* Au₂Si in Cmcm, No. 63: PET-MAD-S 1.6 (machine-learned potential) formation enthalpy 0.08 eV atom⁻¹
* Au2CdSnS4 in I-42m: PET-OMAD-S (machine-learned potential) formation enthalpy -0.21 eV atom⁻¹
* KSnSeS2 in P1: PBEsol formation enthalpy -0.67 eV atom⁻¹
* NbMo₃Ru₄ in P6̄m2, No. 187: MACE-MPA-0 (machine-learned potential) formation enthalpy 0.07 eV atom⁻¹
* BaSr in P-3m1: r2SCAN-L formation enthalpy 0.02 eV atom⁻¹
* TbCu₂Al₃ in P6/mmm, No. 191: PBEsol formation enthalpy -0.43 eV atom⁻¹
* Cs₂WOCl₅ in I4mm, No. 107: r2SCAN formation enthalpy -1.85 eV atom⁻¹
* ScAu₃Al₂ in P4/mmm, No. 123: PET-MAD-S 1.6 (machine-learned potential) formation enthalpy -0.51 eV atom⁻¹